Simulation summary

GW (G₀W₀@r2SCAN) predicts that Al₅P₂AsSb₂ (space group #160) has a theoretical Eg of 1.04 eV.
HSE06+D3 gives As₂O₃ (space group #160) (-1% [11̄00] uniaxial strain) a theoretical Eg of 4.62 eV. As measured, unstrained As2O3 (monoclinic, P21/c) has a band gap of 4.0 eV.